Simulation summary

Crystal	Symmetry	Case	experiment	Theory	Calculated band gap [eV]
ceria (CeO2)	Fm-3m	-1% biaxial strain in the (001) plane	unstrained CeO2 (Fm-3m): band gap = 3.19 eV	DFT-r2SCAN	2.30
ScInTe2H2	Pmm2	-	-	optB88-vdW	0.00